Calculated properties

With DFT-HSE06, we obtain for orthorhombic Cr1 Ru3 [No. 59] a D(E) averaged from about 0.2 eV below to about 0.2 eV above E$_F$ of 0.773 states/eV per atom, a G$_H$ of 189.6 GPa, an E$_{Hill}$ of 479.8 GPa, a Poisson's ratio ν$_H$ in the Hill approximation of 0.265, an aggregate compressional wave velocity V$_P$ of 7.166 km/s and a transverse wave speed c$_T$ in a polycrystalline solid of 4.051 km/s.

With MACE-MPA-0 (machine-learned potential), we obtain for hexagonal As1 Ti1 W1 [No. 189] a stiffness matrix element C44 of 77.91 GPa, a Poisson's ratio ν$_H$ in the Hill approximation of 0.362, an aggregate compressional wave velocity V$_P$ of 5.377 km/s, a transverse wave speed c$_T$ in a polycrystalline solid of 2.503 km/s and a Debye temperature derived from elastic moduli of 335.6 K.

With DFT-PBEsol, we obtain for Cs4Hg4Tl4BiSb3 [R3m] (remark: doubtful: the cell's symmetry or starting geometry may have kept it from a lower structure) an E$_f$ of -0.2 eV per atom.

Calculations on orthorhombic As2 B1 In2 P1 [No. 44] with DFT-r2SCAN yield a D(E) averaged from about 0.2 eV below to about 0.2 eV above E$_F$ of 0.031 states/eV per atom.

Calculations on Ti2Nb2MoNi [P4mm] with DFT-PBEsol yield a lowest zone-centre optic mode frequency (negative when imaginary) of 75.90 cm^-1.

Calculations on cubic In1 Mn4 Zr1 [No. 216] (tetrahedral spin order) with DFT-HSE06 yield a theoretical band gap of 0.0 eV.

With DFT-HSE06, we obtain for trigonal Br1 Ca1 O6 Rh1 [No. 149] a theoretical direct gap E$_g$,dir of 2.842 eV.

Calculations on cubic Co3 Fe1 [No. 221] (keeping the TiCo$_3$ lattice) with DFT-HSE06 yield a net spin moment of 2.2 Bohr magnetons per atom.